formula	case	method	remark	Fermi level above the amorphous InGa3Zn2O8 VBM at which charge states +2 and +1 have equal formation energy [eV]	Fermi level above the amorphous InGa3Zn2O8 VBM at which charge states +2 and 0 have equal formation energy [eV]
near-interface oxygen vacancy in a-Al2O3/a-InGa3Zn2O8	0.7 Å into the a-Al2O3 from interface 1	r2SCAN	one site in one model; one charge is only metastable; includes a wider rearrangement of the stack; an unsure charge correction; a lower structure may be missing; the same calculation in HSE06 missed its lab check	3.73	3.09